DFT results

## CH2CCHCH* dissociation to CHCHCCH* + H* at the (10-15) surface of ruthenium
r2SCAN+rVV10//rev-vdW-DF2 results
remark: not checked against measurements
ΔE of reaction with adsorbates at infinite separation: -0.35 eV

## the reaction COOH* → COH* + O* on Mo(111)
rev-vdW-DF2 results
remark: not checked against measurements
ΔE of reaction with adsorbates at infinite separation: -0.73 eV